Calculated properties

CSi9 (space group R3m, #160) | r2SCAN | energy of formation: 0.2 eV per atom
scandium arsenate (space group I-4, #82) | PBE (remark: without LO-TO splitting) | top optical phonon: 927 cm⁻¹
MnAgO2 (space group P63/mmc, #194) | PBEsol (remark: not the ground state; doubtful: the run may have ended in a false, metastable or unconverged electronic or spin state) | net moment: 1.0 μB per atom
In2CoNiBi2 (space group R3m), +2.25% uniaxial strain along [0001] | PBEsol | lattice constant a: 4.391 Å | lattice constant c: 22.73 Å | density: 10.04 g/cm³ | mean distance to the nearest neighbour: 2.672 Å | shortest distance from Ni to its first shell of neighbours: 2.673 Å | longest distance from Ni to its first shell of neighbours: 3.031 Å
Ga3PAs2 (space group Cm, #8), +2.4% [001] uniaxial strain, lateral dimensions fixed | PBE+D3(BJ) | mean electron mass: 0.04 electron masses
L12 Ni3Pd (space group Pm-3m) | PBEsol | density of states within about 0.2 eV of the Fermi level: 1.607 states/eV per atom | spin polarisation near the Fermi level: -79.00 % | shear modulus (Hill average): 92.66 GPa | Young's modulus (Hill average): 243.1 GPa | elastic constant C11: 293.0 GPa | elastic constant C12: 176.0 GPa
Sn3In2Au3Pd2 (space group P2/m, #10) | WC | computed band gap: 0.0 eV
TaSiCSn (space group Pmm2, #25) | PBEsol | density of states within about 0.2 eV of the Fermi level: 0.555 states/eV per atom | mean Fermi velocity: 3.747 10⁵ m/s
gallium phosphide (space group R-3m, #166) | GW (G0W0 from PBE) | computed band gap: 1.3 eV [observed: GaP (phase not stated): band gap 2.2 eV (probably indirect, optical absorption)]
Pb4Sn3Se7 (space group R-3m), +2% biaxial strain in the (0001) plane | MACE-MPA-0 (machine-learned potential) | energy relative to the unstrained cell: 3.861 meV/atom | mean in-plane stress, positive in tension: 1.056 GPa
Cd3Pd (space group Pm-3m, #221), +3% [001] uniaxial strain, lateral dimensions fixed | vdW-DF2 (remark: without LO-TO splitting) | top optical phonon: 132 cm⁻¹
ordered Mg0.2Zn0.8O (space group P3m1, #156) | rigid-ion Morse (force field) | volume: 12 Å³ per atom
ordered Cd0.5Hg0.5ClBr (space group P21/m, #11), ordered, space group P21/m, 67% unlike pairs | LDA | computed band gap: 1.7 eV
Ba2Na2H3F3 (space group P-4m2, #115) | HSE06@PBE | computed smallest direct gap: 4.684 eV
Cd2SSe (space group P3m1), +1% biaxial strain in the (0001) plane, other dimensions held | HSE06@PBE | computed smallest direct gap: 1.424 eV
LaH2F (space group P6/mmm), -1% uniaxial strain along [11-20] | PBEsol | mean transverse strain: 0.165 %
PdRh (space group P4/mmm, #123), -1.2% axial strain in the [110] direction | PBE (remark: without LO-TO splitting) | top optical phonon: 219 cm⁻¹
Na3CoNi4O8 (space group C2/m) | PBE+U | net moment: 0.1 μB per atom
ZrMoSe2Te2 (space group Pm) | SevenNet-l3i5 (machine-learned potential) (remark: doubtful: it includes the strain energy of another functional's geometry) | energy of formation: -0.6 eV per atom
ordered NbAs0.75P0.25 (space group C2, #5), (010) biaxial strain, ε = +1.6% | PET-MAD-S 1.6+D3(BJ) (machine-learned potential) | energy relative to the unstrained cell: 7.905 meV/atom | mean in-plane stress, positive in tension: 4.782 GPa
bismuth oxyselenide (space group I4/mmm, #139), (001) biaxial strain, ε = -0.8% | MACE-MPA-0 (machine-learned potential) (remark: without LO-TO splitting) | top optical phonon: 427 cm⁻¹
SnVS4 (space group P2/m, #10) | LDA (remark: not the ground state; doubtful: it includes the strain energy of another functional's geometry) | energy of formation: -0.7 eV per atom
HfPbO2S (space group P4/mmm, #123) | PBE (remark: doubtful) | hole mass (harmonic mean over directions): 1.912 m_e
MnCuCl4 (space group Cmmm, #65) | PBEsol (remark: doubtful) | volume: 20 Å³ per atom